triclinic In5SnSbAs2Te [P1] by PBEsol+D3 (remark: doubtful: it includes the strain energy of another functional's geometry) -> energy of mixing from In5SnSb3Te and In5SnAs3Te in the P1 structure 2.423 meV/atom